First-principles data

- TiPtCu2 (#139): DFT (r2SCAN) energy of formation -0.40 eV/atom
- InTi3N3 (P4/mmm): DFT (r2SCAN) energy of formation -1.64 eV/atom